Computed values

vdW-DF2 gives the (100) face of Cl4 I1 Rb5 (C2/m) (6.8 Å slab) an electron affinity of 2.63 eV. hybrid DFT (HSE06) predicts that the (11-20) face of Br6 Ge1 Sc1 Tl1 (P312) (14.0 Å slab) has an electron affinity of 3.16 eV. N12-SX predicts that the (11-20) face of La1 S1 Se1 Tl1 (R3m) (8.6 Å slab) has an electron affinity of 1.96 eV. hybrid DFT (HSE06) gives the (010) face of S2 Sr1 (C2/c) (9.0 Å slab) an electron affinity of 2.52 eV.